BeSO4 (beryllium sulfate) (I-4), temperature: 300 by Boltzmann equation in PET-MAD, on a structure that the potential relaxed and DFT didn't → κ_C/(κ_P + κ_C) at 300 K (phonon BTE, ML potential) 0.91 %, MLIP-BTE ratio of four-phonon to total scattering for heat-conducting modes at T = 300 K 20.6 %, phonon mean free path at 50% cumulative lattice thermal conductivity at 300 K (BTE, machine-learning potential) 23.3 nm, lattice contribution to the a-axis thermal conductivity at 300 K (MLFF + BTE) 16.90 W/(m·K), bb component of the lattice thermal conductivity tensor at 300 K (BTE with MLIP force constants) 16.90 W/(m·K), κ_ph ∥ c (300 K, BTE, ML potential) 14.05 W/(m·K)
Ga3Mo4Se10S (P3) by r2SCAN+rVV10 → volume per atom 22.2 Å³ per atom
ordered Cd0.375Zn0.625Br2 (C2) by r2SCAN with spin-orbit coupling → valence-band-edge spin splitting calculated with r²SCAN 0.000 meV, r2SCAN k-linear spin-splitting coefficient at the VBM 0.01 eV Å, Rashba contribution to the spin texture at the valence band edge (r2SCAN) 0.00 %, conduction-band-edge spin splitting calculated with r²SCAN 0.000 meV, linear spin-splitting coefficient at the conduction band minimum (r2SCAN) 0.01 eV Å
Mg3Si2O5(OH)4 (P31m) by r2SCAN+rVV10 → area-normalized exfoliation energy 36.6 meV/Å²
Y2ScCu15 (P6/mmm) by r2SCAN → formation energy -0.17 eV per atom
Pt2Mo-type MoNi2(101) slab, NM calculation by r2SCAN → workfunction 4.95 eV
RaAg (Cmcm) by r2SCAN → modulus of elasticity in shear 11 GPa, Young's modulus of elasticity 28 GPa
AlNbO4 (aluminum niobate) (I41md) by r2SCAN → net magnetization 0.00 μB per atom